Al2 Cu1 Ni1 in P4/mmm, +3% uniaxial strain along [001] by GGA-PBEsol => average DOS within approximately ±0.2 eV of the Fermi level 0.228 states/eV per atom, mean carrier speed at the Fermi energy 9.150 10⁵ m/s, uniaxial stress (tension positive) 2.193 GPa
Ru1 W1 in P4/mmm by GGA-PBE => average DOS within approximately ±0.2 eV of the Fermi level 0.987 states/eV per atom, mean carrier speed at the Fermi energy 5.976 10⁵ m/s